Ta-W-Al compound Ta2WAl3 (space group R-3m) | SevenNet-l3i5 (machine-learned potential) | modulus of rigidity (Hill average): 76.09 GPa | aggregate Young's modulus Y (VRH): 198.8 GPa | C11: 263.2 GPa | C12: 129.0 GPa | C13: 107.0 GPa | C33: 331.1 GPa
ordered AlP0.4As0.2Sb0.4 (space group R3m) | PET-OMat-S (machine-learned potential) | modulus of rigidity (Hill average): 34.46 GPa | aggregate Young's modulus Y (VRH): 87.12 GPa | C11: 109.7 GPa | C12: 36.57 GPa | C13: 33.50 GPa | C33: 127.9 GPa
Ca2MgO6Te (space group C2/m) | SevenNet-0+D3(BJ) (machine-learned potential) | modulus of rigidity (Hill average): 62.66 GPa | aggregate Young's modulus Y (VRH): 162.0 GPa | max. Γ phonon freq. (computed cell): 755.5 cm-1 | polycrystalline Poisson's ratio ν (Hill average): 0.293 | isotropic aggregate VP: 6.814 km s⁻¹ | speed of sound (shear waves, polycrystal): 3.688 km s⁻¹
Ta4Pt3 (space group P6/mmm) | PET-OMat-S (machine-learned potential) | modulus of rigidity (Hill average): 122.3 GPa | aggregate Young's modulus Y (VRH): 312.2 GPa | C11: 451.5 GPa | C12: 159.4 GPa | C13: 90.43 GPa | C33: 513.1 GPa
ordered Mg0.5Zn0.5S0.75Te0.25 (space group P3m1) | PBEsol | modulus of rigidity (Hill average): 19.92 GPa | aggregate Young's modulus Y (VRH): 53.52 GPa | C11: 83.99 GPa | C12: 44.17 GPa | C13: 38.25 GPa | C33: 106.1 GPa
Ba2Mg2OP2 (space group I4/mmm) | PBEsol | modulus of rigidity (Hill average): 33.62 GPa | aggregate Young's modulus Y (VRH): 81.09 GPa | C11: 107.8 GPa | C12: 43.58 GPa | C13: 17.30 GPa
La-Y-Al compound La3YAl8 (space group P3m1) | PET-OMat-S (machine-learned potential) | modulus of rigidity (Hill average): 48.08 GPa | aggregate Young's modulus Y (VRH): 116.5 GPa | C11: 135.5 GPa | C12: 33.36 GPa | C13: 40.08 GPa | C33: 109.8 GPa
indium gallium aluminum phosphide (InGaAlP3) (space group Cc) | MACE-MPA-0 (machine-learned potential) | modulus of rigidity (Hill average): 39.72 GPa | aggregate Young's modulus Y (VRH): 102.8 GPa | polycrystalline Poisson's ratio ν (Hill average): 0.294 | empirically estimated Vickers hardness: 5.997 GPa | isotropic aggregate VP: 6.050 km s⁻¹ | speed of sound (shear waves, polycrystal): 3.269 km s⁻¹
Cd4MgBeSe5Te (space group Cm) | PET-OMat-S (machine-learned potential) | modulus of rigidity (Hill average): 16.59 GPa | aggregate Young's modulus Y (VRH): 44.33 GPa | polycrystalline Poisson's ratio ν (Hill average): 0.336 | isotropic aggregate VP: 3.687 km s⁻¹ | speed of sound (shear waves, polycrystal): 1.832 km s⁻¹ | Debye temperature derived from elastic moduli: 201.2 K
La-Pd-Pt-Bi compound La4Pd3PtBi4 (space group P-43m) | PET-OMat-S (machine-learned potential) | modulus of rigidity (Hill average): 33.01 GPa | aggregate Young's modulus Y (VRH): 85.92 GPa | C11: 125.7 GPa | C12: 45.25 GPa | C44: 28.91 GPa | polycrystalline Poisson's ratio ν (Hill average): 0.301
ClK2O6Sc (space group Fm-3m) | PBEsol | modulus of rigidity (Hill average): 91.23 GPa | aggregate Young's modulus Y (VRH): 223.2 GPa | polycrystalline Poisson's ratio ν (Hill average): 0.223 | isotropic aggregate VP: 8.146 km s⁻¹ | speed of sound (shear waves, polycrystal): 4.862 km s⁻¹
ordered Cd0.25Hg0.5Zn0.25Te (space group Pm) | PET-OMAD-S+D3(BJ) (machine-learned potential) | modulus of rigidity (Hill average): 13.68 GPa | aggregate Young's modulus Y (VRH): 37.40 GPa | max. Γ phonon freq. (computed cell): 189.3 cm-1 | enthalpy of mixing ΔH_mix from the Pm end members Cd3ZnTe4 and Hg3ZnTe4: 0.989 meV atom⁻¹ | polycrystalline Poisson's ratio ν (Hill average): 0.367 | isotropic aggregate VP: 3.010 km s⁻¹
Sr3PdAl3Ge2 (space group P-62m) | PBEsol | modulus of rigidity (Hill average): 37.63 GPa | aggregate Young's modulus Y (VRH): 93.25 GPa | C11: 89.52 GPa | C12: 37.78 GPa | C13: 41.00 GPa | C33: 124.2 GPa
K2O4Se (space group I4/mmm) | MACE-MPA-0 (machine-learned potential) | modulus of rigidity (Hill average): 25.37 GPa | aggregate Young's modulus Y (VRH): 61.27 GPa | C11: 113.6 GPa | C12: 20.64 GPa | C13: 15.73 GPa | C33: 34.06 GPa
Ca4LiN6P3 (space group Im-3m) | SevenNet-0 (machine-learned potential) | modulus of rigidity (Hill average): 21.29 GPa | aggregate Young's modulus Y (VRH): 57.80 GPa | C11: 134.7 GPa | C12: 33.81 GPa | C44: 10.90 GPa | polycrystalline Poisson's ratio ν (Hill average): 0.357
ordered Mg0.8Zn0.2S0.4Te0.4Se0.2 (space group Cm) | MACE-MPA-0 (machine-learned potential) | modulus of rigidity (Hill average): 17.53 GPa | aggregate Young's modulus Y (VRH): 46.53 GPa | max. Γ phonon freq. (computed cell): 338.1 cm-1 | enthalpy of mixing ΔH_mix from the Imm2 end members Mg4ZnS2Se3 and Mg4ZnS2Te3: -0.230 meV atom⁻¹ | polycrystalline Poisson's ratio ν (Hill average): 0.327 | isotropic aggregate VP: 4.482 km s⁻¹
ordered CdS0.25Se0.75 (space group P-4m2) | PBEsol | modulus of rigidity (Hill average): 15.78 GPa | aggregate Young's modulus Y (VRH): 43.17 GPa | C11: 81.19 GPa | C12: 34.46 GPa | C13: 48.53 GPa
CaCdCl2H2O2 (space group P3m1) | MACE-MPA-0+D3(BJ) (machine-learned potential) | modulus of rigidity (Hill average): 13.66 GPa | aggregate Young's modulus Y (VRH): 36.67 GPa | C11: 83.57 GPa | C12: 38.84 GPa | C13: 25.27 GPa | C33: 38.10 GPa
SrCaCd2 (space group Amm2) | PET-OMat-S (machine-learned potential) | modulus of rigidity (Hill average): 6.78 GPa | aggregate Young's modulus Y (VRH): 18.40 GPa | polycrystalline Poisson's ratio ν (Hill average): 0.356 | isotropic aggregate VP: 2.623 km s⁻¹ | speed of sound (shear waves, polycrystal): 1.240 km s⁻¹ | Debye temperature derived from elastic moduli: 129.3 K
strontium magnesium antimonide (SrMgSb) (space group I4/mmm) | HSE06 | modulus of rigidity (Hill average): 28.13 GPa | aggregate Young's modulus Y (VRH): 68.51 GPa | C11: 74.18 GPa | C12: 38.50 GPa | C13: 14.24 GPa | C33: 82.80 GPa
CCa2Ge2Os2 (space group C2/m) | PET-OMat-S (machine-learned potential) | modulus of rigidity (Hill average): 50.98 GPa | aggregate Young's modulus Y (VRH): 128.8 GPa | polycrystalline Poisson's ratio ν (Hill average): 0.264 | isotropic aggregate VP: 4.470 km s⁻¹ | speed of sound (shear waves, polycrystal): 2.533 km s⁻¹ | Debye temperature derived from elastic moduli: 317.4 K
ordered CsMgP0.5As0.5 (space group P4mm) | PBEsol | modulus of rigidity (Hill average): 17.58 GPa | aggregate Young's modulus Y (VRH): 41.69 GPa | C11: 62.49 GPa | C12: 7.97 GPa | C13: 12.82 GPa
MgLu2Zn (space group Fm-3m) | MACE-MPA-0 (machine-learned potential) | modulus of rigidity (Hill average): 28.04 GPa | aggregate Young's modulus Y (VRH): 70.63 GPa | C11: 70.25 GPa | C12: 38.28 GPa | C44: 40.84 GPa | polycrystalline Poisson's ratio ν (Hill average): 0.260
lithium barium antimonide (Li4BaSb2) (space group R-3m) | PET-OMAD-S (machine-learned potential) | modulus of rigidity (Hill average): 22.31 GPa | aggregate Young's modulus Y (VRH): 53.81 GPa | C11: 70.01 GPa | C12: 14.85 GPa | C13: 10.39 GPa | C33: 64.08 GPa
Sc4AuCu3 (space group P4/mmm) | PET-MAD-S 1.6 (machine-learned potential) | modulus of rigidity (Hill average): 40.35 GPa | aggregate Young's modulus Y (VRH): 104.7 GPa | C11: 141.4 GPa | C12: 48.50 GPa | C13: 66.76 GPa | C33: 130.6 GPa
magnesium platinum oxide (MgPt3O6) (space group Cmmm) | PET-OMAD-S (machine-learned potential) | modulus of rigidity (Hill average): 82.93 GPa | aggregate Young's modulus Y (VRH): 219.4 GPa | polycrystalline Poisson's ratio ν (Hill average): 0.323 | isotropic aggregate VP: 5.481 km s⁻¹ | speed of sound (shear waves, polycrystal): 2.804 km s⁻¹ | Debye temperature derived from elastic moduli: 419.1 K
In2Sc3P3N2 (space group C2/m) | PET-OMAD-S (machine-learned potential) | modulus of rigidity (Hill average): 48.06 GPa | aggregate Young's modulus Y (VRH): 121.2 GPa | max. Γ phonon freq. (computed cell): 434.0 cm-1 | polycrystalline Poisson's ratio ν (Hill average): 0.261 | isotropic aggregate VP: 5.548 km s⁻¹ | speed of sound (shear waves, polycrystal): 3.155 km s⁻¹
Co-Cu-Al compound CoCuAl2 (space group Pmc21) | PET-OMat-S (machine-learned potential) | modulus of rigidity (Hill average): 49.89 GPa | aggregate Young's modulus Y (VRH): 132.9 GPa | polycrystalline Poisson's ratio ν (Hill average): 0.332 | isotropic aggregate VP: 5.867 km s⁻¹ | speed of sound (shear waves, polycrystal): 2.943 km s⁻¹ | Debye temperature derived from elastic moduli: 421.0 K
CdO4S (space group Cmcm) | PET-OMAD-S (machine-learned potential) | modulus of rigidity (Hill average): 27.33 GPa | aggregate Young's modulus Y (VRH): 71.00 GPa | polycrystalline Poisson's ratio ν (Hill average): 0.299 | isotropic aggregate VP: 4.678 km s⁻¹ | speed of sound (shear waves, polycrystal): 2.504 km s⁻¹ | Debye temperature derived from elastic moduli: 352.0 K
Hf3PtAl3Si2 (space group P-62m) | MACE-MPA-0 (machine-learned potential) | modulus of rigidity (Hill average): 68.25 GPa | aggregate Young's modulus Y (VRH): 178.6 GPa | C11: 219.0 GPa | C12: 118.2 GPa | C13: 123.4 GPa | C33: 234.6 GPa
BaCdOSe (space group P63mc) | PET-OMAD-S+D3(BJ) (machine-learned potential) | modulus of rigidity (Hill average): 21.89 GPa | aggregate Young's modulus Y (VRH): 57.90 GPa | C11: 93.87 GPa | C12: 54.50 GPa | C13: 36.40 GPa | C33: 64.57 GPa
BaAgI5Br (space group P1) | r2SCAN | modulus of rigidity (Hill average): 4.11 GPa | aggregate Young's modulus Y (VRH): 10.66 GPa | polycrystalline Poisson's ratio ν (Hill average): 0.295 | isotropic aggregate VP: 1.805 km s⁻¹ | speed of sound (shear waves, polycrystal): 0.973 km s⁻¹ | Debye temperature derived from elastic moduli: 90.35 K